First-principles data

| compound | symmetry | case | functional | formation energy [eV/atom] |
|---|---|---|---|---|
| Ru2CuBr6 | Cm, #8 | - | r2SCAN | -0.36 |
| B2SO6 | C2/m | - | r²SCAN+rVV10 | -1.94 |
| Hf9PdZn3Pb | P4mm | - | r²SCAN+rVV10 | -0.25 |
| Ga2TeSe | R3m | - | HSE06+D3 | -0.51 |
| IrSc6O12 | R-3, #148 | - | r2SCAN | -3.20 |
| Al3Co4Si | P4/mmm, #123 | - | r2SCAN | -0.52 |
| PtCuKS3 | Cmcm, #63 | - | HSE06 | -0.55 |
| Ca5V3O12(OH) | P63 | - | r²SCAN+U | -2.95 |
| Ni16Be16H | I4/mmm | no spin | r2SCAN | -0.42 |
| ordered GeSe0.5S0.5 | P21/m, #11 | - | r²SCAN+rVV10 | -0.24 |
| Cs2Ga2O(BO3)2 | C2221 | - | r2SCAN | -2.29 |
| VNb2Li3O6 | Cmcm, #63 | - | r2SCAN | -2.59 |